ordered Sn0.75Ge0.25O2 (space group #47) (sheared by +2.25% between the [001] and [010] axes) was studied in mBJ, where its calculated Eg equals 2.05 eV.